Computed values

AlB4N5 (space group I-4), neutral Al_B center, 30-atom cell, from the pure elements; DFT-PBEsol; ΔEf: 1.42 eV
Ti3Ga (space group Pm-3n), neutral V_Ga center, 32-atom cell, Ga-rich; r2SCAN+SOC; ΔEf: 4.09 eV
Hf5IrNi2 (space group Fmmm), neutral Ir_Ni center, 32-atom cell, from the pure elements; DFT-PBEsol; ΔEf: -0.75 eV
Y5ScPt6 (space group C2/m), neutral V_Y center (next to 8 Pt, 2 Sc and 4 Y), 24-atom cell, from the pure elements; r2SCAN+SOC (remark: doubtful: it includes the strain energy of another functional's geometry); ΔEf: 2.17 eV